Simulation summary

Crystal, Symmetry, System, Method, Result
GeH2TeO6, P1, -, r2SCAN+D4, ΔE_f -1.22 eV per atom
Sn2InNi20B6(110) surface, Fm-3m, without spin polarization, r2SCAN, specific surface energy 2.20 J/m²
(XeF2)(TeF6), R-3, (21-31) surface, r2SCAN+rVV10, specific surface energy 0.07 J/m²
Zr4CuSe4S4, F-43m, -, r2SCAN, B_0 64 GPa